Task: estimate the optB88-vdW//rev-vdW-DF2 result for the SiClCH3* fragmentation step giving CH3* + SiCl* on an Mo(110) slab (remark: the same calculation in rev-vdW-DF2 missed its lab check).
Answer: forward barrier Ea,fwd, referenced to the adsorbed reactant 0.44 eV

Task: estimate the optB88-vdW//rev-vdW-DF2 result for the reaction Zn(hfac)* → Zn* + hfac* on Ru(0001) (hfac: hexafluoroacetylacetonate) (remark: the same calculation in rev-vdW-DF2 missed its lab check; the saddle has no imaginary mode on a rigid slab; an earlier saddle may be higher).
Answer: forward barrier Ea,fwd, referenced to the adsorbed reactant 0.11 eV